Calculated properties

HSE06 hybrid DFT run on ScInTe3 in No. 160 finished: HSE06 density-of-states hole mass m_dh = 0.50 m0, valence band complexity factor N_v*K* from HSE06 = 1.6, m_h* in the lightest direction (HSE06) = 0.25 m0, largest principal hole effective mass (HSE06) = 3.17 m0, minimum vertical separation between the two highest valence bands near the VBM (HSE06) = 0.08 eV, assured p-type complexity factor at the HSE06 level = 1.6
HSE06 with spin-orbit coupling where it matters, at 300 K run on ordered Ga0.25Al0.75N in No. 6 finished: HSE06 density-of-states hole mass m_dh = 2.50 m0